[LDA on r2SCAN+rVV10 geometries] a free-standing (100) film of 12 cation layers cut from tetragonal (P42/nmc) Hf0.5Zr0.5O2, indexed on a 3.6 × 3.6 × 5.2 Å cell, Hf and Zr in alternate planes, bare (remark: not checked against measurements): energy of the crystal that it was cut from relative to the bulk monoclinic (P21/c) phase = 84.5 meV per cation
[r2SCAN+rVV10] freestanding nanosheet of polar Pmn2_1-phase HfO2 with (010) faces and 8 cation layers, indices in the a, b, c = 3.4, 5.1, 3.8 Å setting, adsorbate-free (remark: not checked against measurements): energy of the crystal that it was cut from relative to the bulk monoclinic (P21/c) phase = 109.9 meV per cation
[one-shot HSE06 on r2SCAN+rVV10 orbitals and geometries] isolated slab with 4 metal-atom layers built from bulk ferroelectric Pca21 ZrO2 in the (010) orientation, P ∥ c, 2 × (O → 2 F) per face, 27 Å² cell (remark: not checked against measurements): energy of the crystal that it was cut from relative to the bulk monoclinic (P21/c) phase = 62.4 meV per cation